DFT results

freestanding HfO2 membrane with (011) faces and 6 cation layers, derived from the polar oIII polymorph (Pca2_1), polar along c, F⁻ addition (positive face) paired with O-to-F exchange (negative face), 1 of each per cell, in-plane area 37 Å² by PBEsol on r2SCAN+rVV10 geometries (remark: not checked against measurements; the bare film is only metastable) -> energy change ΔE on adding charges to the faces of the bare film by uptake of HF and loss of H2O (per pair, negative when favoured) -4.087 eV